First-principles data

Crystal	Method	Ir-O distance (new bond, first product) [Å]	Mayer bond order of the new Ir-O bond in the first product	Ir Hirshfeld charge (first product) [e]
the gas-phase oxygen transfer IrCp + N2O → IrOCp + N2	ωB97X-D3(BJ)	1.71	2.10	0.16